Calculated properties

According to ωB97M-V/SMD//B3LYP-D4 with no outer waters, aqueous [In(OH)3(H2O)3] (octahedral, singlet) has an In charge in Knizia's intrinsic atomic orbital scheme of 1.57 e, a mean q_IAO per H₂O ligand of 0.13 e, an average intrinsic atomic orbital (IAO) charge per OH ligand of -0.65 e and a charge of the most positive hydrogen atom in the intrinsic atomic orbital basis of 0.430 e.
According to ωB97M-V/SMD//B3LYP-D4 with no outer waters, [In(C6H5O7)(OH)(H2O)2]⁻ dissolved in water (distorted octahedral, singlet, ligand bound by 1 alcohol OH and 2 carboxyl O, protonated at coordinated alcohol O; ligand, in any protonation state: citrate) has an In charge in Knizia's intrinsic atomic orbital scheme of 1.58 e, an intrinsic atomic orbital charge on the citrate ligand of -2.29 e, a mean q_IAO per H₂O ligand of 0.16 e, a hydroxide ligand IAO charge of -0.61 e and a charge of the most positive hydrogen atom in the intrinsic atomic orbital basis of 0.439 e.
At the ωB97M-V/SMD//B3LYP-D4 with no outer waters level, the triply charged cation [In(NH3)6]³⁺ in water (octahedral, singlet) shows an In charge in Knizia's intrinsic atomic orbital scheme of 1.60 e, a mean IAO partial charge per coordinated ammonia molecule of 0.23 e and a charge of the most positive hydrogen atom in the intrinsic atomic orbital basis of 0.347 e.
At the ωB97M-V/SMD//B3LYP-D4 with no outer waters level, the triply charged cation [In(C2H4N4)(H2O)5]³⁺ in water (octahedral, singlet, ligand bound by 1 ring N, protonated at ring N; ligand, in any protonation state: 3-amino-1,2,4-triazole) shows an In charge in Knizia's intrinsic atomic orbital scheme of 1.69 e, an intrinsic atomic orbital charge on the 3-amino-1,2,4-triazole ligand of 0.38 e, a mean q_IAO per H₂O ligand of 0.19 e and a charge of the most positive hydrogen atom in the intrinsic atomic orbital basis of 0.450 e.
According to ωB97M-V/SMD//B3LYP-D4 with no outer waters, aqueous [In(C2H6O7P2)(OH)(H2O)3] (octahedral, singlet, ligand bound by 2 phosphoryl O, protonated at alcohol O and phosphoryl O ×2; ligand, in any protonation state: 1-hydroxyethane-1,1-diphosphonate) has an In charge in Knizia's intrinsic atomic orbital scheme of 1.60 e, an intrinsic atomic orbital charge on the 1-hydroxyethane-1,1-diphosphonate ligand of -1.53 e, a hydroxide ligand IAO charge of -0.53 e, a mean q_IAO per H₂O ligand of 0.15 e and a charge of the most positive hydrogen atom in the intrinsic atomic orbital basis of 0.443 e.
According to ωB97M-V/SMD//B3LYP-D4 with no outer waters, the triply charged cation [In(C3H4N2)2(H2O)4]³⁺ in water (octahedral, singlet, ligand bound by 2 ring N, protonated at ring N ×2; ligand, in any protonation state: pyrazole) has an In charge in Knizia's intrinsic atomic orbital scheme of 1.63 e, a mean intrinsic atomic orbital charge per pyrazole ligand of 0.30 e, a mean q_IAO per H₂O ligand of 0.19 e and a charge of the most positive hydrogen atom in the intrinsic atomic orbital basis of 0.447 e.
According to ωB97M-V/SMD//B3LYP-D4 with no outer waters, the triply charged cation [In(H2O)6]³⁺ in water (octahedral, singlet) has an In charge in Knizia's intrinsic atomic orbital scheme of 1.79 e, a mean q_IAO per H₂O ligand of 0.20 e and a charge of the most positive hydrogen atom in the intrinsic atomic orbital basis of 0.451 e.
According to ωB97M-V/SMD//B3LYP-D4 with no outer waters, [In(C2F3O2)(H2O)5]²⁺ in aqueous solution (octahedral, singlet, ligand bound by 1 carboxyl O; ligand, in any protonation state: trifluoroacetate) has an In charge in Knizia's intrinsic atomic orbital scheme of 1.73 e, an intrinsic atomic orbital charge on the trifluoroacetate ligand of -0.65 e, a mean q_IAO per H₂O ligand of 0.18 e and a charge of the most positive hydrogen atom in the intrinsic atomic orbital basis of 0.450 e.
According to ωB97M-V/SMD//B3LYP-D4 with no outer waters, the aqueous [In(C4H3O4)(OH)(H2O)4]⁺ ion (octahedral, singlet, ligand bound by 1 carboxyl O, protonated at carboxyl O; ligand, in any protonation state: maleate) has an In charge in Knizia's intrinsic atomic orbital scheme of 1.62 e, an intrinsic atomic orbital charge on the maleate ligand of -0.55 e, a mean q_IAO per H₂O ligand of 0.13 e, a hydroxide ligand IAO charge of -0.60 e and a charge of the most positive hydrogen atom in the intrinsic atomic orbital basis of 0.440 e.
At the ωB97M-V/SMD//B3LYP-D4 with no outer waters level, aqueous [In(C6H5O2)(H2O)5]²⁺ (octahedral, singlet, ligand bound by 1 phenolic O, protonated at phenolic O; ligand, in any protonation state: catecholate) shows an In charge in Knizia's intrinsic atomic orbital scheme of 1.69 e, an intrinsic atomic orbital charge on the catecholate ligand of -0.56 e, a mean q_IAO per H₂O ligand of 0.18 e and a charge of the most positive hydrogen atom in the intrinsic atomic orbital basis of 0.447 e.